Task: estimate the ωB97X-D3(BJ) result for the product complex of the gas-phase ligand exchange WOCl4 + AlH3 → WH(O)Cl3 + AlH2Cl (singlet).
Answer: distance between the W and Cl atoms whose bond is broken in the reaction 4.50 Å, Mayer bond order of the reaction's scissile W–Cl bond 0.00, distance between the Al and H atoms whose bond is broken in the reaction 2.68 Å, Mayer bond order of the reaction's scissile Al–H bond 0.00, d(W–H) for the bond formed by the reaction 1.70 Å and Mayer bond order of the W–H bond formed in the reaction 0.91

Task: estimate the LDA result for the polar Pca2₁ phase of Hf$_{0.5}$Zr$_{0.5}$O$_2$ with 18.8 cat.% Al and compensating vacancies on 4.69% of O sites (fully relaxed, single Hf$_{13}$Zr$_{13}$Al$_6$O$_{61}$ SQS) (remark: not checked against measurements).
Answer: B$_H$ 187 GPa and shear modulus (Voigt–Reuss–Hill average) 86 GPa

Task: estimate the rev-vdW-DF2 result for the band of the N-H stretch of NH bonded to Al and Hf (one mode per cell) at the reacting site after the step N-H* + Hf(NEtMe)4 → N-Hf(NEtMe)3* + HNEtMe on AlN(10-10) slab with a single H adsorbed on every top-layer N and a single NH$_2$ on every top-layer Al (simulation cell of 0.9 nm²) (remark: the product may have lower forms).
Answer: ⟨d⟩ of the stretching bonds 1.034 Å

Q: What does r²SCAN + defect scattering theory give for an oxygen interstitial defect in CoSi [P2$_1$3] (remark: not checked against measurements; only the initial slope, as a whole at.% may add far less; it's magnetic in only some functionals; may not be converged with the cell's size)?
A: The specific residual resistivity (dilute limit) is 1050 μΩ cm per at.%.

Q: What does r2SCAN give for glide on (11-22) with slip vector 1/3[-1-123] in GaN [P6$_3$mc] (interplanar spacing 1.02 Å at the slip plane) (remark: not checked against measurements)?
A: The unstable stacking-fault energy, also relaxed sideways is 3246 mJ/m² and the fractional slip displacement at the energy maximum, with lateral as well as normal relaxation is 0.73.

Q: What does r²SCAN+rVV10//rev-vdW-DF2 give for CHNH* → CH* + NH* on the Si-terminated C49-TiSi$_2$(021) surface (a < c < b) (remark: the same calculation in rev-vdW-DF2 missed its lab check)?
A: The E$_{TS}$ − E$_{IS}$, with the adsorbed reactant as initial state is 0.70 eV.

Task: estimate the HSE06 result for oxygen interstitial (O_i) in amorphous InGaZnO$_4$ (site with a peroxide configuration at q = 0, O–Zn bonds of 1.95 and 2.06 Å on one O, O–Ga of 1.90 Å and O–In of 2.32 Å on the other) (remark: a learned potential made the glass; not checked against measurements, and a related check on crystals missed; a single hole may be bound too weakly; one site in one model).
Answer: charge-state transition level (0/-1) under the CBM -0.07 eV, charge-state transition level (-1/-2) under the CBM 1.53 eV, charge-state transition level (0/-1) referenced to the VBM 2.55 eV and charge-state transition level (-1/-2) referenced to the VBM 0.95 eV

Q: What does r²SCAN+rVV10 give for the etch step (*Si)2(*SiH)SiH + HCl(g) → (*Si)2SiHCl + *SiH2 (HCl breaking the Si-Si dimer bond) on Si(100)(2×1)-H, one H atop each dimer atom (cell area 1.18 nm²) (remark: not checked against measurements)?
A: The adsorption energy of the reactant in the initial state, negative when bound is -0.13 eV and the E(product) − E(separated reactants) is -0.94 eV.

Q: What does HSE06 + transition-state theory with a kT/h prefactor give for an unsaturated bond on a Si atom bonded to three other Si atoms, close to the interface of Al$_2$O$_3$ on Si(001) (0.9 Å into the Si from interface 1, the upper (001) face of Si against Al2O3, total charge 0, reaction: Si-H + HF → Si-F + H2) (remark: one path at one site in one model; the bonds that change differ from those named; not checked against measurements)?
A: The log10 k$_f$ (k$_f$ in s⁻¹, ZPE-corrected) at 125 °C is -9.9, the log10 k$_f$ (k$_f$ in s⁻¹, ZPE-corrected) at 400 °C is -0.4, the log10(k$_{reverse}$ [s⁻¹]) at 125 °C, incl. ZPE is -10.4 and the log10(k$_{reverse}$ [s⁻¹]) at 400 °C, incl. ZPE is -0.6.

Q: What does LAK on r²SCAN geometries give for an O atom (bonded to 2 In and 2 Zn; 2.51 Å from the defect) at interstitial H (charge -1; as a hydroxyl; nearest metals Ga at 2.4 Å, In at 2.4 Å, Zn at 2.5 Å, Zn at 2.7 Å and In at 3.1 Å) in amorphous InGaZnO_x (In/Ga/Zn molar ratio 2/2/1) (remark: such values missed their lab check; a learned potential made the glass; metals trap two of the electrons, and in HSE06 such forms are almost never as stable as charge +1; includes a lasting rearrangement of the glass)?
A: The ¹⁷O C_Q is 3.03 MHz.

Task: estimate the PBEsol on HSE06 geometries result for Al on Ga's site next to interstitial O in beta-Ga2O3 [C2/m] (charge +1, spin 1/2, on the Ga site with 6 O at a mean 2.00 Å, about C1 symmetry, nucleus: O with 1 O at 1.31 Å and 2 Ga at 2.06 Å, part of the defect, 1.31 Å from the atom with the most spin).
Answer: isotropic ¹⁷O hyperfine constant A$_{iso}$ -21.3 MHz, axial component of the ¹⁷O hyperfine tensor, (A∥ − A$_{iso}$)/2 -66.6 MHz, ¹⁷O C$_Q$ -12.7 MHz and atomic spin population (Voronoi partitioning) 0.377 electrons

Q: What does HSE06 (relaxed in HSE06) give for Cl on O's site in amorphous In-Ga oxide (In:Ga = 1:1) (at an O site originally bonded to Ga at 1.85 Å, Ga at 1.88 Å, Ga at 2.04 Å) (remark: a learned potential made the glass; not checked against measurements; one site in one model)?
A: The reaction energy ΔE for V_O (charge 0) + ½Cl$_2$ → filled site (charge +1) with E$_F$ at the conduction band minimum (negative if favourable) is -1.78 eV and the reaction energy ΔE for V_O (charge +2) + ½Cl$_2$ → filled site (charge +1) with E$_F$ at the conduction band minimum (negative if favourable) is -1.61 eV.

Task: estimate the ωB97X-D3(BJ) result for the gas-phase ligand exchange Ir(EtCp)(chd) + Al(CH3)3 → Ir(CH3)(chd) + Al(EtCp)(CH3)2 (chd: 1,3-cyclohexadiene).
Answer: relative entropy ΔS of the singlet TS in step 2 of 2 at 298 K and 1 bar (separated reactants as zero) -214.9 J/(mol K) and ΔZPE‡ relative to separated reactants (singlet path, step 2 of 2) 11.5 kJ mol⁻¹

Task: estimate the transition-state theory on rev-vdW-DF2//r²SCAN+rVV10 result for the reaction MoCp2H2 → MoH(C5H5)2* + H* (MoCp2H2 = bis(cyclopentadienyl)dihydridomolybdenum) at a full inhibitor layer of acetylacetone (enol) (bound by Hacac → C5H7O2* + ½ H2; 2.7 per nm²) on bare W(110) slab (at a gas pressure of 10 Pa, in a 1.48 nm² simulation cell) (remark: not checked against measurements; a higher saddle may lie on the way; from a constrained structure, not a true saddle; other bonds change too; the inhibitors move aside, over an unknown barrier; the top may be a constrained point on the way into the layer; with estimated vibrations).
Answer: log10 of the forward rate constant from the adsorbed state (s⁻¹) at 250 °C -16.5

Q: What does transition-state theory on rev-vdW-DF2//r²SCAN+rVV10 give for dichlorobis(cyclopentadienyl)hafnium adsorbed on hydroxylated monoclinic ZrO2(-111), with 4.5 bridging OH per nm² (1.33 nm² cell) (remark: not checked against measurements; includes a rearrangement of the surface)?
A: The Arrhenius activation energy of molecular desorption at 250 °C is 1.24 eV, the 150 °C rate constant for desorption as the intact molecule, as log10(k/s⁻¹) is 3.4, the 250 °C rate constant for desorption as the intact molecule, as log10(k/s⁻¹) is 6.3, the 350 °C rate constant for desorption as the intact molecule, as log10(k/s⁻¹) is 8.2 and the 450 °C rate constant for desorption as the intact molecule, as log10(k/s⁻¹) is 9.5.

Q: What does r²SCAN-D4//ωB97X-D3(BJ) give for the gas-phase ion-pair formation e⁻ + In(SiH3)2 → In(SiH3)⁺ + SiH3⁻ + e⁻ (remark: not checked against measurements)?
A: The thermodynamic threshold energy at 0 K is 7.11 eV.

Q: What does r²SCAN+rVV10 give for an F atom (bonded to C, and to Hf of the surface; one of 2 alike) of intact adsorbed octafluorocyclobutane on hydroxylated monoclinic HfO2(-111), with 2.3 terminal OH and 2.3 bridging OH per nm² (coverage 0.76 per nm²)?
A: The bond distance R(F–C) is 1.34 Å, the length of the F-Hf bond to the substrate is 2.70 Å and the height above the topmost non-hydrogen atom of the adsorbate-free surface is 0.7 Å.

Task: estimate the RPBE on rescaled rev-vdW-DF2 geometries result for H diffusion into the Ni/Si-terminated NiSi(111) surface (axes b < a < c, the most weakly bound atom of an adsorbed layer of 10.4 H atoms/nm² (8 per cell), with the others left on the surface, from its most stable site on the surface to that up to 2.15 Å deep) (remark: not checked against measurements; metastable, as a structure with two adatoms bonded lies lower).
Answer: overall ΔE‡ (no ZPE correction) 0.52 eV

Q: What does ωB97M-V/SMD//B3LYP-D4 with 12 explicit outer waters plus a DLPNO-CCSD(T) correction found without them give for the reaction [Hg(NH$_3$)$_5$]²⁺ + NH$_3$ ⇌ [Hg(NH$_3$)$_6$]²⁺ in aqueous solution (remark: the same calculation in ωB97M-V/SMD missed its lab check; the method's mean absolute error on like measurements is 2.3 log units)?
A: The lg K for complex formation at 25 °C is -3.3.

Q: What does PBEsol + non-self-consistent spin-orbit coupling on rescaled r²SCAN geometries give for a free-standing 0.64 nm thick (110) film of IrAl [Pm-3m] (3 atomic layers, with 7.9 O atoms/nm² adsorbed in an ordered layer on the top face, 300 K, current along [001]) (remark: not checked against measurements)?
A: The ballistic conductance per unit width at E − E$_F$ = -0.2 eV is 6.46 G₀/nm, the ballistic conductance per unit width at E − E$_F$ = -0.1 eV is 6.85 G₀/nm, the ballistic conductance per unit width at E − E$_F$ = +0.1 eV is 7.35 G₀/nm and the ballistic conductance per unit width at E − E$_F$ = +0.2 eV is 7.34 G₀/nm.

Task: estimate the rev-vdW-DF2 result for an interstitial N atom beneath the Rh(111) surface (N coverage 10.6 atoms/nm² (6 per cell), most weakly bound atom at its most stable subsurface site within 2.15 Å of the surface, the rest staying adsorbed).
Answer: height h of N above the top atoms of the bare surface -1.17 Å, shortest N–Rh distance 1.89 Å, nearest-neighbor N–N distance between this atom and the rest of the layer 3.17 Å and N Bader charge -0.72 e

Q: What does PBEsol give for wurtzite-type GaN with boron substituted on 6.25% of the cation sites (fully relaxed, single Ga$_{45}$B$_3$N$_{48}$ SQS, single domain) (remark: not checked against measurements)?
A: The piezoelectric coefficient e$_{33}$ is 0.68 C/m2, the piezoelectric coefficient e$_{31}$ is -0.40 C/m2, the piezoelectric coefficient e$_{15}$ is -0.26 C/m2 and the clamped-film piezoelectric coefficient e$_{31}$,f is -0.57 C/m2.

Task: estimate the r²SCAN+rVV10 result for monoclinic (P21/c) Hf0.5Zr0.5O2 with Ge on 3.12% of the cation sites (stress-free, one quasi-random Zr16Hf15GeO64 cell) (remark: not checked against measurements).
Answer: minimum pseudocubic lattice parameter 5.105 Å, intermediate pseudocubic lattice parameter 5.180 Å and maximum pseudocubic lattice parameter 5.297 Å

Q: What does r²SCAN+rVV10 give for an S atom (bonded to 2 H, and to Ir of the surface) of intact adsorbed H2S on Ir(111) with one fcc-bound O atom per four top-layer Ir atoms (2×2 periodicity) (adsorbate coverage of 0.98 per nm²)?
A: The bond distance R(S–H) is 1.36 Å, the length of the S-Ir bond to the substrate is 2.33 Å and the height above the topmost non-hydrogen atom of the adsorbate-free surface is 1.2 Å.